First-principles data

Q: What does r2SCAN give for CdGaAsS (Pmm2)?
A: The B_0 is 65 GPa.